Within PBE, rhombohedral Na2NbO6Ta (R-3, No. 148) (remark: doubtful) is found to have a reciprocal of the direction-averaged inverse hole effective mass of 3.667 mₑ. Within r2SCAN+D3(BJ), GaB3N3P (Pmm2) (remark: doubtful) is found to have a reciprocal of the direction-averaged inverse hole effective mass of 0.588 mₑ. Within revTPSS, cubic double perovskite CdO6Sr2W (remark: doubtful) is found to have a reciprocal of the direction-averaged inverse hole effective mass of 0.617 mₑ. A two-dimensional structure of Pt4S7Se (isotropic in-plane strain of +0.5%) was studied in r²SCAN, where its reciprocal of the direction-averaged inverse hole effective mass equals 0.754 mₑ, its strain energy per atom equals 0.626 meV per atom and its mean in-plane stress (σ_xx + σ_yy)/2 (negative in compression) equals 0.594 N/m. Within PBE, monoclinic GeN8Si4Zr (Pm, No. 6) is found to have a reciprocal of the direction-averaged inverse hole effective mass of 1.252 mₑ. Tl3IrF6 (Fm-3m) was studied in PBE, where its reciprocal of the direction-averaged inverse hole effective mass equals 7.203 mₑ. monoclinic GeO6Si2 (C2, No. 5) (uniaxially strained by +1.2% along [001]) was studied in PBEsol (remark: doubtful), where its reciprocal of the direction-averaged inverse hole effective mass equals 3.640 mₑ. rutile GeO2 (P42/mnm) was studied in LDA, where its reciprocal of the direction-averaged inverse hole effective mass equals 1.262 mₑ. ZnSiCl6 (P3) was studied in AM05, where its reciprocal of the direction-averaged inverse hole effective mass equals 3.685 mₑ. Within PBE, rhombohedral Co3InPbS2 (R-3m, No. 166) (remark: doubtful: the gap is so narrow that the bands may be inverted) is found to have a reciprocal of the direction-averaged inverse hole effective mass of 0.306 mₑ. Within PBE+D3(BJ), a two-dimensional structure of Sb2Se2Te (isotropic in-plane strain of +0.8%) is found to have a reciprocal of the direction-averaged inverse hole effective mass of 0.473 mₑ. Within PBE+U, Ca3ZnF8 (Cmmm) (-3.6% biaxial strain in the (100) plane, other dimensions held) (remark: doubtful) is found to have a reciprocal of the direction-averaged inverse hole effective mass of 5.186 mₑ. Within PBEsol, delafossite copper tantalum nitride is found to have a reciprocal of the direction-averaged inverse hole effective mass of 0.314 mₑ. rhombohedral BiGaIn2O6 (R3, No. 146) was studied in PBE, where its reciprocal of the direction-averaged inverse hole effective mass equals 2.695 mₑ, its shear modulus (VRH average) equals 51.92 GPa, its aggregate Young's modulus Y (VRH) equals 139.2 GPa, its elastic constant C11 equals 243.8 GPa and its elastic constant C12 equals 129.0 GPa. Within PBE+D3, Bi4PO4I (C2/m) (remark: doubtful: the gap is so narrow that the bands may be inverted) is found to have a reciprocal of the direction-averaged inverse hole effective mass of 0.367 mₑ. Within r2SCAN+rVV10, rhombohedral GaInO6Sc2 (R3, No. 146) ((0001)-plane biaxial strain: +1.5%) (remark: doubtful) is found to have a reciprocal of the direction-averaged inverse hole effective mass of 2.418 mₑ. orthorhombic GeO6Zr2 (C222, No. 21) was studied in PBEsol (remark: doubtful), where its reciprocal of the direction-averaged inverse hole effective mass equals 3.167 mₑ. wurtzite zinc selenide (+3% biaxial (0001) strain at constant perpendicular cell length) was studied in PBE, where its reciprocal of the direction-averaged inverse hole effective mass equals 0.200 mₑ, its strain energy per atom equals 15.63 meV per atom and its mean in-plane stress (negative in compression) equals 3.508 GPa. Experimentally, unstrained ZnSe (phase not stated) has a hole mass of 0.6 m_e (300 K, zincblende and wurtzite not distinguished). W3MoSe8 (Pmm2) was studied in PBE+D3(BJ), where its reciprocal of the direction-averaged inverse hole effective mass equals 0.882 mₑ. A two-dimensional structure of Bi4Se3Te3 (isotropic in-plane strain of +0.75%) was studied in RPBE, where its reciprocal of the direction-averaged inverse hole effective mass equals 1.076 mₑ. Within LDA, Sn5S3Se7 (P3m1) is found to have a reciprocal of the direction-averaged inverse hole effective mass of 0.544 mₑ. tetragonal MoO8Pb2W (I-4, No. 82) (uniaxially strained by -2% along [110]) was studied in PBE (remark: doubtful), where its reciprocal of the direction-averaged inverse hole effective mass equals 1.451 mₑ. orthorhombic HfO8Zr3 (Amm2, No. 38) ((001)-plane biaxial strain: -2%) was studied in PBE (remark: doubtful), where its reciprocal of the direction-averaged inverse hole effective mass equals 1.241 mₑ. Within PBEsol, rhombohedral Mg2O6SiSn (R3, No. 146) (uniaxially strained by +3% along [0001]) (remark: doubtful) is found to have a reciprocal of the direction-averaged inverse hole effective mass of 2.005 mₑ. trigonal Mg2S3SeZn2 (P3m1, No. 156) ((10-10)-plane biaxial strain: +1.6%) was studied in PBEsol, where its reciprocal of the direction-averaged inverse hole effective mass equals 0.561 mₑ, its strain energy per atom equals 3.115 meV per atom and its mean in-plane stress (negative in compression) equals 1.605 GPa. Within rev-vdW-DF2, InGaAsCl (R3m) is found to have a reciprocal of the direction-averaged inverse hole effective mass of 0.277 mₑ. Within PBEsol, monoclinic CdMgO3Zn (Cm, No. 8) (pressure: 12 GPa) (remark: doubtful) is found to have a reciprocal of the direction-averaged inverse hole effective mass of 0.574 mₑ. orthorhombic HfO8TiZr2 (C222, No. 21) (-3% biaxial (001) strain at constant perpendicular cell length) was studied in PBE (remark: doubtful), where its reciprocal of the direction-averaged inverse hole effective mass equals 2.453 mₑ. Within PBE, trigonal Ba3O9Sn2Zr (P-3m1, No. 164) is found to have a reciprocal of the direction-averaged inverse hole effective mass of 1.102 mₑ. Within BLYP, monoclinic zinc metavanadate (C2/m, No. 12) is found to have a reciprocal of the direction-averaged inverse hole effective mass of 2.340 mₑ. A two-dimensional structure of Ge2SSe was studied in PBE, where its reciprocal of the direction-averaged inverse hole effective mass equals 0.333 mₑ and its mean in-plane stiffness (2D Young's modulus) equals 19.97 N/m. Within PBE, 6H-SiC (P63mc) (+0.5% uniaxial strain along [11-20]) is found to have a reciprocal of the direction-averaged inverse hole effective mass of 0.619 mₑ, a strain energy per atom of 0.368 meV per atom and a longitudinal stress in uniaxial tension (+) or compression (−) of 2.280 GPa. In the lab, unstrained SiC (6H, P63mc) shows a hole mass of 1 m_e (single overall value).